Computed values

formula  space group  system  theory  remark  result
zirconium triselenide  -  free-standing 2D crystal  DFT (PBEsol)  -  ionization potential (IP) 5.21 eV
Na6AsPSe8  P-4  -  revTPSS  doubtful: it includes the strain energy of another functional's geometry  formation energy referenced to the P-421c phases of Na3AsSe4 and Na3PSe4 -0.023 meV atom⁻¹
monoclinic NbCoTe2  P2_1/c  free-standing 2D crystal, 2 layers  DFT (PBE)  -  calculated band-gap energy 0.00 eV
cubic Li4ClF3  Pm-3m  -  DFT (PBE)  doubtful: the cell and its end members may not have kept one structure  formation energy referenced to the Fm-3m phases of LiF and LiCl 154.2 meV atom⁻¹
La4MnFe3Si4  I-42m  -  DFT (PBE)  -  net magnetic moment μ 0.20 μB per atom
cubic yttrium(III) fluoride  Pm-3m  Sn_{Y} defect, 1 in 8  LAK  -  total spin moment per cell 1 Bohr magnetons; maximum spin magnetic moment on a single atom 0.457 Bohr magnetons
bulk Janus 3R-MoSSe  -  free-standing 2D crystal, 1 layer  DFT-LDA  -  directionally averaged hole effective mass (harmonic mean) 0.670 m_0
rhombohedral Cu5Zn2  R-3m  Mn_{Zn} defect, 25% Mn  DFT (PBE)  -  average DOS within approximately ±0.4 eV of the Fermi level 0.384 states/eV per atom; spin polarisation in the vicinity of the Fermi level -8.46 %; total spin moment per cell 2.992 Bohr magnetons; maximum spin magnetic moment on a single atom 2.785 Bohr magnetons
hexagonal bismuth tellurium chloride  P6_3mc  V_{Cl}^{0} defect, under +1.6% of biaxial strain in the (0001) plane (on the ordered crystal's own axes), 24-atom cell  PBE+D3(BJ)  doubtful: the moment doesn't fit the electron count, so bands are partly filled on this k-mesh  total spin moment per cell 0.557 Bohr magnetons; maximum spin magnetic moment on a single atom 0.113 Bohr magnetons
rhombohedral Ge2SiN4  R3m  Ga_{Ge} defect (4-fold site), 1 in 8  DFT (PBEsol)  -  ΔE_sub 0.93 eV
chalcopyrite zinc tin antimonide  -  Al_{Sn} defect, 25% Al  DFT (PBE)  -  calculated HOMO-LUMO gap 0.000 eV
hexagonal ordered Rb3P0.5As0.5  P-6m2  -  DFT (PBE)  -  E_form -0.21 eV/atom